{"formula": "thermal ALD of ruthenium on Ru(0001) with bis(ethylcyclopentadienyl)ruthenium as the precursor and O3 as the co-reactant", "case": "doses: 10 Pa for 2 s then 100 Pa for 10 s, with 5 s purges", "xc": "a mean-field microkinetic model on rev-vdW-DF2 (worse than guessing on published processes)", "remark": "this model missed its lab check; the model has no sink for the precursor's carbon, so any that stays limits growth; no growth of Ru, with solid RuO2 favoured; that may be false, as this functional puts deposition too far uphill", "net growth per cycle (GPC) of Ru at 100 °C [atoms/nm²]": 0.00, "net growth per cycle (GPC) of Ru at 200 °C [atoms/nm²]": 0.00}